DFT results

Task: estimate the hybrid DFT (HSE06) result for H_i point defect near the interface of a-La2O3 on a-SiO2 (depth of 5.3 Å in amorphous La2O3 from interface 2, 1 O neighbor(s) in charge state +1, 3 La neighbor(s) in charge state -1) (remark: one site in one model; shallow levels aren't counted).
Answer: stable charge state at the VBM of amorphous La2O3 1 e and stable defect charge for the Fermi level at the bottom of the conduction band of amorphous La2O3 -1 e